Calculated properties

Compound	Case	Method	d(H–O) of the new bond in the product [Å]	d(O–Ti) of the new bond in the product [Å]
bare (101) surface of anatase TiO₂	reaction MeOH → OMe* + H* (dissociative adsorption), cell area 1.16 nm²	r2SCAN+rVV10	0.97	1.80